{"compound": "SrZnO2", "space_group": "Pna21", "system": "(010) surface, 10.8 Å film", "method": "optPBE-vdW", "ionisation energy [eV]": 4.26}
{"compound": "(010)-oriented Hf2ZrIn3 surface", "space_group": "Cmmm", "system": "19.7-Å-thick slab", "method": "r2SCAN+SOC", "remark": "doubtful", "N(E) within ~0.2 eV of EF [states/eV per atom]": 0.620}
{"compound": "MnCoO4", "space_group": "C2/m", "method": "rVV10", "remark": "doubtful; without LO-TO splitting", "maximum zone-center phonon frequency (no LO-TO splitting) [cm^-1]": 584}
{"compound": "Y2GeO5", "space_group": "C2/c", "system": "Cu(Ge), 1 out of 4", "method": "vdW-DF-cx+U", "M_tot per cell [μ_B]": 2.999, "largest on-site spin moment [μ_B]": 0.937}
{"compound": "Zr4PdAg", "space_group": "P4/mmm", "method": "DFT-PBEsol", "wavenumber of the lowest-lying optical phonon at the Brillouin zone centre (negative if imaginary) [cm^-1]": 79.85}
{"compound": "(11-20)-oriented LiSrZnF6 surface", "space_group": "P312", "system": "7.7-Å-thick slab", "method": "HSE12s", "calculated band gap [eV]": 0.00}
{"compound": "Ti3TaC2N2", "space_group": "R-3m", "system": "neutral V(Ti) (next to 6 N), 32-atom host supercell", "method": "DFT (r2SCAN)", "N(E) within ~0.4 eV of EF [states/eV per atom]": 0.277}
{"compound": "Ti3Nb3Ir2", "space_group": "Pmm2", "system": "neutral Ir vacancy (site 1 of 2), 32-atom cell", "method": "DFT-PBEsol", "N(E) within ~0.4 eV of EF [states/eV per atom]": 0.949}
{"compound": "Nb2MoSe6", "space_group": "C2/m", "method": "HISS", "calculated band gap [eV]": 0.00}
{"compound": "trirutile Ta2VO6", "system": "Sn(V), 1 out of 4", "method": "MS1", "remark": "not the ground state", "M_tot per cell [μ_B]": 9, "largest on-site spin moment [μ_B]": 2.480}
{"compound": "AgCo4MnTe8", "space_group": "F-43m", "method": "sX-LDA", "calculated band gap [eV]": 0.00}
{"compound": "(101)-oriented K2RuCl4Br2 surface", "space_group": "I4/mmm", "system": "11.4-Å-thick slab", "method": "DFT (r2SCAN)", "E_vac − E_CBM [eV]": 5.59}